Calculated properties

According to r2SCAN (on a learned potential's structures, which DFT didn't relax again where its forces were small, with any size correction from that potential's own relaxations), K3O8Ta (I-42m) has a migration energy E_m for 3D diffusion of H_i of 1.45 eV.

At the r2SCAN (on a learned potential's structures, which DFT didn't relax again where its forces were small, with any size correction from that potential's own relaxations) level, Zr3GeO8 (I-42m) shows a migration energy E_m for 3D diffusion of H_i of 0.999 eV.

According to r2SCAN+U (on a learned potential's structures, which DFT didn't relax again where its forces were small, with any size correction from that potential's own relaxations), Sc2V3O8 (P-1) (remark: here with no correction for the supercell's size) has a migration energy E_m for 3D diffusion of H_i of 1.198 eV.

At the r2SCAN (on a learned potential's structures, which DFT didn't relax again where its forces were small, with any size correction from that potential's own relaxations) level, Ga2O4Sr (P21/c) (remark: here with no correction for the supercell's size) shows a migration energy E_m for 3D diffusion of H_i of 0.888 eV.

At the r2SCAN+U (on a learned potential's structures, which DFT didn't relax again where its forces were small, with any size correction from that potential's own relaxations) level, Ca2O8V3 (C2/m) shows a migration energy E_m for 3D diffusion of H_i of 0.89 eV.

According to r2SCAN (on a learned potential's structures, which DFT didn't relax again where its forces were small, with any size correction from that potential's own relaxations), clinopyroxene ZnSiO3 (C2/c) (remark: here with no correction for the supercell's size) has a migration energy E_m for 3D diffusion of H_i of 0.922 eV.

At the r2SCAN (on a learned potential's structures, which DFT didn't relax again where its forces were small, with any size correction from that potential's own relaxations) level, AlNdO4Sr (I4mm) (ion: H, by: interstitial, directions: 3) shows a migration energy E_m for 3D diffusion of H_i of 1.067 eV.

At the r2SCAN+U (on a learned potential's structures, which DFT didn't relax again where its forces were small, with any size correction from that potential's own relaxations) level, Mg4Mo2O9 (C2/c) (remark: here with no correction for the supercell's size) shows a migration energy E_m for 3D diffusion of H_i of 0.735 eV.

According to r2SCAN (on a learned potential's structures, which DFT didn't relax again where its forces were small, with any size correction from that potential's own relaxations), alpha-Ga2O3 (R-3c) has a migration energy E_m for 3D diffusion of H_i of 0.835 eV.

At the r2SCAN+U (on a learned potential's structures, which DFT didn't relax again where its forces were small, with any size correction from that potential's own relaxations) level, FeGaLa2O6 (P21/c) shows a migration energy E_m for 3D diffusion of H_i of 0.475 eV.

At the r2SCAN (on a learned potential's structures, which DFT didn't relax again where its forces were small, with any size correction from that potential's own relaxations) level, ordered Mg0.25Zn0.75O (Cm) shows a migration energy E_m for 3D diffusion of H_i of 0.81 eV.

At the r2SCAN (on a learned potential's structures, which DFT didn't relax again where its forces were small, with any size correction from that potential's own relaxations) level, GdLiO12P4 (C2/c) shows a migration energy E_m for 3D diffusion of H_i of 0.588 eV.

According to r2SCAN+U (on a learned potential's structures, which DFT didn't relax again where its forces were small, with any size correction from that potential's own relaxations), CaCrTi(PO4)3 (R3c) has a migration energy E_m for 3D diffusion of H_i of 0.763 eV.

At the r2SCAN (on a learned potential's structures, which DFT didn't relax again where its forces were small, with any size correction from that potential's own relaxations) level, K3NbO8 (I-42m) (remark: here with no correction for the supercell's size) shows a migration energy E_m for 3D diffusion of H_i of 0.485 eV.

At the r2SCAN (on a learned potential's structures, which DFT didn't relax again where its forces were small, with any size correction from that potential's own relaxations) level, C2InLiO6 (R-3) (ion: H, by: interstitial, directions: 3) (remark: here with no correction for the supercell's size) shows a migration energy E_m for 3D diffusion of H_i of 0.546 eV.

At the r2SCAN (on a learned potential's structures, which DFT didn't relax again where its forces were small, with any size correction from that potential's own relaxations) level, B6GaO18Sr6Y (R-3) shows a migration energy E_m for 3D diffusion of H_i of 0.456 eV.

According to r2SCAN (on a learned potential's structures, which DFT didn't relax again where its forces were small, with any size correction from that potential's own relaxations), Ga5La3O14Si (P3) (remark: here with no correction for the supercell's size) has a migration energy E_m for 3D diffusion of H_i of 0.969 eV.